{"compound": "Hf3Al3C5", "space_group": "P63/mmc", "method": "DFT (r2SCAN)", "volume [Å³/atom]": 11.9}
{"compound": "Ca2TiNbO6", "space_group": "R-3", "method": "r2SCAN+rVV10, from the Fermi surface", "mean plasma frequency [eV]": 3.34}
{"compound": "K4Zn7Sn6Sb10", "space_group": "R3c", "method": "HSEsol", "calculated least direct gap [eV]": 0.92, "calculated band gap with spin-orbit coupling [eV]": 0.44, "density [g/cm³]": 5.26}
{"compound": "Cs2K2CuCdSnAs", "space_group": "Pmma", "method": "DFT (r2SCAN)", "shear modulus [GPa]": 6, "Young's modulus [GPa]": 15}
{"compound": "TiTaVO6", "space_group": "P42nm", "method": "r2SCAN+U", "calculated band gap [eV]": 1.34}
{"compound": "LaTh2H6", "space_group": "I4/mmm", "method": "DFT (r2SCAN)", "energy of formation [eV/atom]": -0.64}
{"compound": "Cu2MgGeTe4", "space_group": "I-42m", "system": "temperature: 900, bands: hse06, carriers: holes, doping: 19", "method": "perturbation theory (r2SCAN)", "electronic permittivity, as AMSET was given it": 12.6}
{"compound": "MgZn2O3", "space_group": "Cmc21", "system": "temperature: 300", "method": "Boltzmann equation in r2SCAN", "mean lattice thermal conductivity in r2SCAN at 300 K [W/(m K)]": 26.5, "lattice thermal conductivity in its worst direction at 300 K by the Boltzmann equation in r2SCAN [W/(m K)]": 24.40, "ratio of the best direction's lattice thermal conductivity to the worst's at 300 K by the Boltzmann equation in r2SCAN": 1.24, "mean width of the phonons, as a share of their frequency, at 300 K by the Boltzmann equation in r2SCAN [%]": 0.96, "share of the lattice thermal conductivity that is tunnelling between modes at 300 K by the Boltzmann equation in r2SCAN [%]": 0.79}
{"compound": "Mg2Zn3Ga", "space_group": "P63/mmc", "system": "(11-21) slab", "method": "DFT (r2SCAN)", "surface energy [J/m2]": 0.90}
{"compound": "La2RhSi3", "space_group": "P6/mmm", "method": "DFT (r2SCAN)", "volume [Å³/atom]": 21.7}
{"compound": "Cu3GeO4", "space_group": "C2/m", "method": "r2SCAN+U", "bulk modulus [GPa]": 133}
{"compound": "corundum-type indium(III) oxide", "system": "temperature: 900, bands: hse06, carriers: electrons, doping: 19", "method": "strained cells' levels (r2SCAN, without spin-orbit coupling)", "electrons' deformation potential [eV]": 6.1}
{"compound": "normal spinel magnesium orthostannate", "system": "temperature: 300", "method": "DFT (r2SCAN)", "lattice thermal conductivity along c at 300 K by the Boltzmann equation in r2SCAN [W/(m K)]": 28.17, "rise in the lattice thermal conductivity in r2SCAN at 300 K with one isotope of each element [%]": 4.5}
{"compound": "Rb4SnO4", "space_group": "I41/acd", "method": "DFT (r2SCAN)", "calculated least direct gap [eV]": 2.79}
{"compound": "Sc2ZrN3", "space_group": "P-3m1", "system": "spin-orbit: if heavy", "method": "DFT (r2SCAN)", "resistivity at 300 K of a square wire 8 nm wide in r2SCAN, with any correction for spin-orbit coupling [μΩ cm]": 31.3}
{"compound": "Be4BN2", "space_group": "P-3m1", "method": "DFT (r2SCAN)", "net moment [μB/atom]": 0.00}